Calculated properties

r2SCAN+U run on cubic spinel zinc indate finished: elongation of the equilibrium crystal shape = 1, flatness of the Wulff polyhedron = 1, Wulff-averaged surface energy = 1.27 J/m^2, formation energy of a 5-nanometer particle = -1.713 eV/atom, sphericity of the Wulff shape = 0.946
r²SCAN run on Ta3O6N in Cm, neutral Ta vacancy, Ta-rich finished: defect formation energy = 10.79 eV
r²SCAN run on Au6Mg12Ba in No. 166 finished: shear elastic modulus = 19 GPa, Young modulus = 49 GPa
r2SCAN+U run on V16Ti7ZrO32 in No. 121 finished: ΔEf = -2.70 eV/atom
r2SCAN+rVV10 run on sulfurous anhydride in No. 41, (100) slab finished: surface energy per unit area = 0.16 J/m^2
r²SCAN run on Ti3ON in No. 44 finished: volume per atom = 11.2 Å^3/atom
r2SCAN+rVV10 run on Cd5TeS4 in R3m finished: D_calc = 5.08 g/cc, E_compound − E_competing phases = 33 meV per atom, E_coh = 2.84 eV/atom
r²SCAN run on rubidium triborate in No. 19, (110) slab finished: surface energy per unit area = 0.55 J/m^2
r²SCAN run on Ho3SbO7 in Cmcm finished: bulk elastic modulus = 179 GPa
r2SCAN+rVV10 run on Cu2MgLa2 in No. 127 finished: D_calc = 5.87 g/cc, E_compound − E_competing phases = -3 meV per atom, E_coh = 3.86 eV/atom, density of states at the Fermi level = 0.89 per eV per atom
r2SCAN+U run on FeLaCaSbO6 in No. 1, (11-2) slab (remark: with the NH3 split) finished: adsorption energy for NH3 bound to a cationic metal or metalloid centre = -1.80 eV
r²SCAN run on Al2GeS in No. 115 finished: calculated direct band gap = 0.65 eV